When chd adsorbed on Ru(0001) precovered with 0.6 cymene per nm² (1.59 nm² cell, chd: 1,3-cyclohexadiene, cymene: p-cymene) is calculated with optB88-vdW//rev-vdW-DF2 (remark: the same calculation in rev-vdW-DF2 missed its lab check on clean surfaces), the binding energy to the surface (negative if bound) is -2.04 eV. We ran HSE06-D3//r²SCAN+rVV10 on EtOH adsorbed on bare rutile GeO2(110) (intact molecule, surface coverage 0.93 nm^-2) (remark: depends on the slab's thickness) and found that its ΔE$_{ads}$ (negative means binding) is -1.77 eV. We ran r²SCAN+rVV10//rev-vdW-DF2 on Mo((CH3)3CN)2Cl2 adsorbed on Mo(110) precovered with 6.8 Cl per nm² (1.75 nm² cell) (remark: the same calculation in rev-vdW-DF2 missed its lab check on clean surfaces; a ligand has nearly left the adsorbed molecule) and found that its binding energy to the surface (negative if bound) is -2.38 eV. We ran HSE06-D3//r²SCAN+rVV10 on SiH3(NMe2) adsorbed on β-Si3N4(0001) with 6.0 Cl and 6.0 NH per nm² (intact molecule, surface coverage 0.67 nm^-2) (remark: not checked against measurements) and found that its ΔE$_{ads}$ (negative means binding) is -0.38 eV. We ran rev-vdW-DF2//r²SCAN+rVV10 on HBr/Ge(111)-(2×2) adatom/rest-atom reconstruction (bare) (intact molecule, surface coverage 0.60 nm^-2) (remark: the same calculation in r2SCAN+rVV10 missed its lab check; at best metastable, as a reacted form is lower in r2SCAN+rVV10) and found that its ΔE$_{ads}$ (negative means binding) is -0.31 eV. When Al(CH3CH(CH2)CH3)3 adsorbed on Al-terminated RuAl(100) precovered with 1.2 dmbd per nm² (1.61 nm² cell, dmbd: 2,3-dimethylbutadiene) is calculated with RPBE//rev-vdW-DF2 (remark: the same calculation in rev-vdW-DF2 missed its lab check on clean surfaces), the binding energy to the surface (negative if bound) is 0.74 eV. When AlH(CH3)2 adsorbed on Al-terminated γ-TiAl(110) precovered with 10.2 CH3 per nm² (surface cell area 1.37 nm²) is calculated with r²SCAN+rVV10//rev-vdW-DF2 (remark: the same calculation in rev-vdW-DF2 missed its lab check on clean surfaces; the surface itself rearranges; an adsorbed state may be short-lived; it may split as it lands; the layer has a lower arrangement that the search missed; may include a further rebuilding of the surface; the slab's lower magnetic state isn't used), the binding energy to the surface (negative if bound) is -0.58 eV. When SiH$_{2}$Cl$_{2}$ on GaN(0001) with 0.75 Cl per top Ga atom (intact molecule, surface coverage 0.95 nm^-2) is calculated with r²SCAN+rVV10 (remark: not checked against measurements; the slab has an unscreened polarization field), the ΔE$_{ads}$ (negative means binding) is -0.29 eV. We ran RPBE//rev-vdW-DF2 on Al(C$_{2}$H$_{5}$)$_{3}$ on NiAl(110) (Al/Ni termination) precovered by N,N′-diisopropylacetamidinate at 1.2 per nm² (1.64 nm² cell, iPr-amd: N,N'-diisopropylacetamidinate) (remark: the same calculation in rev-vdW-DF2 missed its lab check on clean surfaces; the layer rearranges into a higher form than its reference, and a lower one may exist) and found that its binding energy to the surface (negative if bound) is 1.55 eV. We ran RPBE//rev-vdW-DF2 on Al(CH3CH(CH2)CH3)2(CH3) adsorbed on Al-terminated D023-ZrAl3(110) (remark: the same calculation in rev-vdW-DF2 missed its lab check; some starts fell apart, so it may be short-lived) and found that its binding energy to the surface (negative if bound) is 0.01 eV and its E$_{f}$ [reference phases: Al(s), CH$_{4}$(g), H$_{2}$(g)] is 7.14 eV. When SiH$_{3}$N(CH$_{3}$)$_{2}$* on Co/Si-terminated CoSi(100) precovered with 8.5 Cl*/nm² (surface cell area 1.17 nm²) is calculated with r²SCAN+rVV10//rev-vdW-DF2 (remark: the same calculation in rev-vdW-DF2 missed its lab check on clean surfaces; the surface itself rearranges; the slab's lower magnetic state isn't used), the binding energy to the surface (negative if bound) is -0.41 eV. When Hf(NEtMe)4 adsorbed on chlorinated monoclinic HfO2(-111), with 2.3 terminal Cl and 6.9 bridging Cl per nm² (intact molecule, surface coverage 0.76 nm^-2) is calculated with RPBE-D3//r²SCAN+rVV10 (remark: not checked against measurements), the ΔE$_{ads}$ (negative means binding) is -0.89 eV. We ran ωB97M-V//r²SCAN+rVV10 on ZrCl$_{4}$ on 4H-SiC(000-1) terminated by one H atom per surface C atom (intact molecule, surface coverage 1.02 nm^-2) (remark: not checked against measurements) and found that its ΔE$_{ads}$ (negative means binding) is -0.47 eV. When NO on Rh(111) with 1.3 hfac nm⁻² preadsorbed (1.57 nm² cell, hfac: hexafluoroacetylacetonate) is calculated with rev-vdW-DF2 (remark: this method missed its lab check on clean surfaces), the binding energy to the surface (negative if bound) is -2.65 eV. When MeSH adsorbed on Si(111), with one H on each top Si atom (intact molecule, surface coverage 0.87 nm^-2) is calculated with rev-vdW-DF2//r²SCAN+rVV10 (remark: not checked against measurements), the ΔE$_{ads}$ (negative means binding) is -0.21 eV. When Ir(MeCp)(cod) adsorbed on Ir(211) precovered with 7.7 NH per nm² (1.82 nm² cell, cod: 1,5-cyclooctadiene) is calculated with rev-vdW-DF2 (remark: this method missed its lab check on clean surfaces), the binding energy to the surface (negative if bound) is -1.01 eV.